DFT results

Al(C2H5)3Cl(a) → Al(C2H5)3(a) + Cl(a) on the Al-terminated (100) face of NiAl by rev-vdW-DF2 -> Al–Cl distance in the transition state, breaking bond 3.10 angstrom, modulus of the imaginary harmonic frequency of the transition structure on a rigid slab 56 1/cm, net Bader charge of the adsorbate at the transition state -1.06 e, ΔZPE‡ (forward) -0.06 eV